r²SCAN+rVV10 shifted to the HSE06 gap gives Fr₂CaBr₄ (I4/mmm) an index of refraction at 589 nm for light polarized perpendicular to the c-axis of 1.73 and a n (E ∥ c, λ = 589 nm) of 1.74.